First-principles data

When ordered Ga0.875Al0.125P0.375As0.625 in Cm, no. 8 (ε_[001] = -1.5%, uniaxial) is calculated with PET-OMAD-S (machine-learned potential), the volume is 21.6 Å³ per atom.